compound, space group, functional, highest polar longitudinal frequency [cm-1]
LiSr3As2H, Pnma, r2SCAN meta-GGA, 918
barium manganese tin fluoride (BaMnSnF6), P3, r2SCAN+U and HSE06, 443
Sr4VMoO8, C2/m, r2SCAN+U and HSE06, 746
K3Ta3O6(BO3)2, P-62m, r2SCAN meta-GGA, 1417
cesium holmium cobalt selenide (CsHoCoSe3), Cmcm, r2SCAN+rVV10 and PBEsol+U, 255
chalcopyrite AgGaSe2, I-42d, r2SCAN and r2SCAN+rVV10, 268
copper iron fluoride (CuFeF6), R-3, r2SCAN+U and HSE06, 655
Cu2PO4, P-1, PBEsol+U, 1170
Nb3Sb2Te5, I-43m, r2SCAN meta-GGA, 232
MgCr2S4, Fd-3m, r2SCAN and PBEsol+U, 407
sodium iridium hydride (Na3IrH6), Pnma, r2SCAN meta-GGA, 2142
Sm2Ti2O5S2, I4/mmm, r2SCAN meta-GGA, 1026
Ba4In2Te2S5, P4/mbm, r2SCAN and r2SCAN+rVV10, 359
AgBO2, Cc, r2SCAN meta-GGA, 1489
boron oxyfluoride (BOF), Cm, r2SCAN and r2SCAN+rVV10, 1562
ordered In0.5Al0.5BO3, R-3, r2SCAN meta-GGA, 1421
Na2SO3, P-3, r2SCAN meta-GGA, 1040
Ba4SeS3, Cmmm, r2SCAN and r2SCAN+rVV10, 246
cesium tetrachloroplatinate (Cs2PtCl4), P4/mmm, r2SCAN and r2SCAN+rVV10, 316
BeSiAsP, Cc, r2SCAN meta-GGA, 596
α-Fe2O3, R-3c, PBEsol+U, 619
NaBa3BiO6, R-3c, r2SCAN meta-GGA, 552
rucklidgeite (PbBi2Te4), -, r2SCAN and r2SCAN+rVV10, 141
tin(II) bromide (SnBr2), Pnma, r2SCAN and r2SCAN+rVV10, 185